Within r²SCAN fit to orders, Cd3CoCr8S16 in P63mc (transition: Curie) is found to have a mean-field Curie temperature by the fit to orders of 531 K, a Curie-Weiss temperature by the fit to orders of 1 K, a magnon bandwidth by the fit to orders of 149 meV and a spin-wave stiffness by the fit to orders of 195 meV Å². Cd2Zn5Fe2S10 in Pma2 (transition: Curie) was studied in r²SCAN+rVV10 fit to orders, where its mean-field Curie temperature by the fit to orders equals 1500 K, its Curie-Weiss temperature by the fit to orders equals -2368 K and its magnon bandwidth by the fit to orders equals 196 meV. Within r²SCAN fit to orders, Cd6BeCoCr16S32 in P3m1 (transition: Curie) is found to have a mean-field Curie temperature by the fit to orders of 531 K, a Curie-Weiss temperature by the fit to orders of 125 K, a magnon bandwidth by the fit to orders of 151 meV and a spin-wave stiffness by the fit to orders of 127 meV Å².